First-principles data

Zn2SnO4 (P4122) with Mo at 3.1×10²¹ cm⁻³ on 12.5% of Zn sites, periodic array of neutral dopants, site beside 6 O, at the undoped r2SCAN lattice, no spin-orbit coupling | HSE06 on r2SCAN geometries (remark: not checked against measurements; the valence band edge is ill-defined) | shift on doping of the lowest level into which the valence band edge splits (majority spin) -0.214 eV | spectral weight of the lowest level into which the valence band edge splits (majority spin) 23 % | shift on doping of the second-lowest level into which the valence band edge splits (majority spin) -0.154 eV | spectral weight of the second-lowest level into which the valence band edge splits (majority spin) 24 % | shift on doping of the third-lowest level into which the valence band edge splits (majority spin) 0.023 eV | spectral weight of the third-lowest level into which the valence band edge splits (majority spin) 23 %
cubic Sc2O3, interstitial nitrogen atom (N_i), in the growth that favours it most, with chemical potentials relative to the elements of -1.03 eV for N | r2SCAN with HSE06 band edges (remark: a lower state may be missing; the guest may have taken a host atom's site; not checked against measurements) | formation energy with Fermi level at valence band top (charge -3) 14.96 eV
hydroxylated α-Al2O3(0001), with 15.3 bridging OH per nm², Co atom (in a molecule with no bond to the surface; bonded to 5 C and Co; one of 2 alike) of intact adsorbed dicobalt hexacarbonyl tert-butylacetylene, coverage 0.73 per nm² | r2SCAN on r2SCAN+rVV10 geometries | Bader charge of Co (ground state) 0.54 e | Bader charge of Co (with the core hole, counting its charge) 0.39 e | adsorbate's gain of Bader electrons with the core hole (which overstates the charge transfer) 0.06 | range of the initial-state Co 2p3/2 shifts over the like atoms (highest less lowest) 0.06 eV
C on Si's site near the interface of SiO2 on Si(001) (model 3), 1.4 Å into the amorphous SiO2 from interface 2, at a site bonded to 4 O | DFT-HSE06 (remark: one site in one model) | net spin moment (charge state -1) 1 μB | length of the C atom's shortest bond, to O (charge state -1) 1.332 Å | intrinsic atomic orbital (IAO) charge of the C atom (charge state -1) 0.08 e | largest Hirshfeld spin of one atom, on C (charge state -1) 0.52 μB
HfB2 [P6/mmm], one C atom captured by the B monovacancy, C next to 3 B | DFT-r2SCAN (remark: rough, from a coarse k-mesh) | relaxation volume -2.3 Å³
amorphous In-Ga-Zn oxide (In:Ga:Zn = 2:1:3), Zn atom (bonded to 3 O; to 4 O without the defect; 1.77 Å from the defect) at an O vacancy (charge 0; the missing O was bonded to 2 In and 2 Zn; nearest metals In at 1.6 Å, Zn at 1.8 Å, In at 2.3 Å, Zn at 2.5 Å and Zn at 3.4 Å) | DFT-r2SCAN (remark: such values missed their lab check; a learned potential made the glass) | quadrupole coupling C_Q of ⁶⁷Zn 25.3 MHz | field-gradient asymmetry η 0.68
dissociation step Mo(NH3)(CO)4(ad) → Mo(CO)4(ad) + NH3(ad) on β-Mo2N(001) with mixed Mo/N termination | rev-vdW-DF2 (remark: this method missed its lab check; only an estimate, as no saddle converged) | activation barrier from the adsorbed reactant 0.58 eV
bare Co(0001) slab, I atom (bonded to C, and to 2 Co of the surface) of intact adsorbed EtI, coverage 1.19 per nm² | PBEsol ΔSCF on r2SCAN+rVV10 geometries (remark: not checked against measurements; at best metastable, as a reacted form is lower) | core-level I 3d5/2 binding-energy shift (relative to I bonded to C in gaseous EtI, after adding the adsorbate-free surface's work function) -0.76 eV
GaN:Bi (P63mc, [Bi] = 1.2×10²¹ cm⁻³, 2.78% of N sites), periodic array of neutral dopants, at the undoped r2SCAN lattice, no spin-orbit coupling | LAK on r2SCAN geometries (remark: not checked against measurements) | calculated mean energy of the second-lowest impurity band in the gap (above the valence band edge) 1.43 eV | calculated bottom of the second-lowest impurity band in the gap (above the valence band edge) 1.30 eV | calculated top of the second-lowest impurity band in the gap (above the valence band edge) 1.63 eV | filling of the second-lowest impurity band in the gap 100 % | share on Bi of the second-lowest impurity band in the gap 34 % | share on Bi's neighbors of the second-lowest impurity band in the gap 19 %
decomposition of surface-bound N2H4 to surface-bound NH2NH and H on Mo(321) with 10.8 coadsorbed F atoms per nm², 1.11 nm² cell | r2SCAN+rVV10//rev-vdW-DF2 (remark: the same calculation in rev-vdW-DF2 missed its lab check on clean surfaces' barriers; any barrier to entering the layer is left out) | energy of the transition state relative to the gas-phase reactant -0.66 eV
TiAlN2 [I41/amd], interstitial B, under 1 bar each of B2H6 and H2, if no compound forms | DFT-r2SCAN (remark: not checked against measurements) | log10 of the solubility in B atoms per host atom (100 °C) -72.9 | log10 of the solubility in B atoms per host atom (400 °C) -38.1 | log10 of the solubility in B atoms per host atom (800 °C) -21.9
amorphous oxide of In and Zn in the atomic ratio 1:3, In atom (bonded to 6 O; 3.74 Å from the defect) at an O vacancy with one H 4.1 Å away (charge -1; as H on metal; the missing O was bonded to 1 In and 3 Zn; the metals nearest to the vacant site are In at 1.4 Å, Zn at 1.8 Å, Zn at 2.1 Å, Zn at 2.7 Å and Zn at 3.3 Å) | DFT-r2SCAN (remark: not checked against measurements; a learned potential made the glass; it may ionize in a larger cell; metals trap two of the electrons, and in HSE06 such forms are almost never as stable as charge +1; without the cell's charged background, about 0.2 eV higher per unit of positive charge; with the core hole its sign may differ) | initial-state In 1s binding-energy shift (relative to its element's mean in the defect-free film) 0.00 eV | initial-state In 1s binding-energy shift (relative to the same atom without the defect) 0.14 eV